- MgHg2ZnSe4 (R3m): r²SCAN lowest zone-center optical phonon frequency (negative if imaginary) 19.55 cm-1